Compound  System  Method  Remark  Mean nearest-neighbor distance of Cu [Å]  Displacement of Cu from the lattice site [Å]  Mean nearest-neighbor distance of the replaced atom in the undoped host [Å]
CdTe (F-43m) with Cu on 3.12% of the Cd sites (4.5×10²⁰ cm⁻³)  periodic array of neutral dopants, at the undoped r2SCAN+rVV10 lattice, site symmetry -43m  r2SCAN meta-GGA  not checked against measurements  2.598  0.00  2.822